Simulation summary

With r2SCAN, we obtain for Sc₂VC₂N [#194] a bulk modulus of 211 GPa.